According to DFT-r2SCAN, Sc4HfAs5 (space group Immm) has a main component Vzz of the EFG tensor at Hf of -3.95 ×10²¹ V/m², an asymmetry parameter η of the Hf EFG tensor of 0.79, an absolute value of eQV_zz/h at the hafnium nucleus of 322 MHz and a highest ν_NQR(Hf) of 64.5 MHz.
According to r²SCAN+rVV10, Yb3SbIBr2 (space group P4/mmm) has a nearest-neighbour Yb–Br distance of 2.99 angstrom, a nearest-neighbour Yb–Sb distance of 2.99 angstrom and a nearest-neighbour Yb–I distance of 3.06 angstrom.
According to DFT-r2SCAN, CaIrAl5 (space group P4/mmm) has an unscreened Drude plasma frequency ħω_p of 4.52 eV, a minimum unscreened plasma energy over polarizations of 3.87 eV, a lowest-energy plasmon of 15.91 eV, a −Re(ε)/Im(ε) at a wavelength of 633 nm of 0.06, a solar absorptance of an opaque sample of 41 % and a luminous transmittance of a 10 nm thick film of 21 %.
According to r²SCAN+rVV10, TeSe5 (space group C2) has an elastic constant C11 of 23.1 GPa, an elastic constant C12 of 9.5 GPa, an elastic constant C13 of 22.7 GPa, an elastic constant C22 of 25.3 GPa, an elastic constant C23 of 21.5 GPa and an elastic constant C33 of 84.3 GPa.
According to DFT-r2SCAN, HfZrPt4Zn2 (space group P4/mmm) has a mean atomic volume of 16.0 Å3/atom.
At the DFT-r2SCAN level, Au3Sn2Ge (space group Cmc2_1) shows a 5d orbital population per Au atom (occupied states) of 9.6, a band center ε_5d − EF of occupied Au states of -5.03 eV, a 5s orbital population per Sn atom (occupied states) of 1.7, a band center ε_5s − EF of occupied Sn states of -6.98 eV, a 5p orbital population per Sn atom (occupied states) of 2.5 and a band center ε_5p − EF of occupied Sn states of -3.26 eV.
According to DFT-r2SCAN, Ba11Os4O24 (space group I4_1/a) has an elastic constant C16 of 1.7 GPa.
According to DFT-r2SCAN, Ti2Pt2InAl (space group P-6m2) has a Fermi-level DOS including spin-orbit effects of 0.56 per eV per atom.
At the DFT-HSE06 level, CsMn2PuBr8 (space group R-3) shows a calculated bandgap energy of 3.13 eV.
According to r²SCAN+U shifted to the HSE06 gap, BaSr3Co4O12 (space group P1) has a n at 589 nm along the indicatrix axis 27° from the crystallographic c axis of 2.36, a n(589 nm) at 25° from the b axis of 2.38 and a 589 nm refractive index along an indicatrix axis inclined at 9° to a of 2.74.
At the r²SCAN+rVV10 level, SrIrGe (space group P4/nmm) shows a rigidity modulus of 33.2 GPa, a Young's modulus of 77.0 GPa, a Poisson's ratio ν of 0.16, a ρ of 8.15 g cm⁻³, an inverse volume compressibility of 18.6 GPa and an A^U of 6.5.
At the r²SCAN+rVV10 level, chalcopyrite MgSnAs2 (space group I-42d) shows a 5s orbital population per Sn atom (occupied states) of 1.3, a barycentre of the filled part of the Sn 5s band referenced to the valence band edge Ev of -7.77 eV, a 5p orbital population per Sn atom (occupied states) of 2.2, a 4s orbital population per As atom (occupied states) of 1.7, a barycentre of the filled part of the As 4s band referenced to the valence band edge Ev of -10.34 eV and a 4p orbital population per As atom (occupied states) of 4.1.
According to r²SCAN with spin–orbit coupling, Rb4Hf5O12 (space group P-3m1) has a valence-band spin-splitting energy of 0.00 meV, a spin-splitting coefficient αVB of 0.00 eV Å, a conduction-electron spin splitting of 0.00 meV and a linear spin-splitting coefficient of the conduction band of 0.00 eV Å.
At the r²SCAN+rVV10 level, ordered Ba1.5Ca0.5Pd (space group C2/m) shows a Ba 5d partial density of states at the Fermi level per eV per Ba atom of 0.48, a Ca 3d partial density of states at the Fermi level per eV per Ca atom of 0.21 and a Pd 4d partial density of states at the Fermi level per eV per Pd atom of 0.031.
According to DFT-r2SCAN, CaAu9Al2 (space group I41/amd) has a Fermi-level DOS including spin-orbit effects of 0.33 per eV per atom.
According to r²SCAN+rVV10, La6Ir2TeSe3 (space group C2/m) has a reflectance (λ = 450 nm) of 36 %, a reflectance (λ = 550 nm) of 29 %, a reflectance (λ = 633 nm) of 23 % and a reflectance (λ = 650 nm) of 22 %.